First-principles data

Compound	Space group	Case	Theory	Remark	Surface energy σ [J m-2]
Sr3Bi2	P-3m1	(11-20) surface, 14.1 Å film	WC	doubtful: it includes the strain energy of another functional's geometry	0.54
BaIr2BAs (100)	I4mm	6.0 Å film	hybrid DFT (HSE06)	doubtful: it includes the strain energy of another functional's geometry	1.37